{"formula": "Al4Se4BrClI2", "sg": "P1", "xc": "LAK", "theoretical energy band gap [eV]": 2.58}
{"formula": "AlGaPAs", "sg": "Pmm2", "xc": "LC-ωPBE", "theoretical energy band gap [eV]": 6.08}